* Sm₇LaCs₈Ge₈Se₃₂ in P1: HSEsol E_f -1.3 eV atom⁻¹